| Formula | Symmetry | Theory | ΔH_mix relative to Sr4MgZnSb4 (Cm) and Sr4MgZnAs4 (Cm) [meV per atom] |
|---|---|---|---|
| monoclinic Sr4MgZnSb2As2 | Cm | HSE06 hybrid DFT | 1.704 |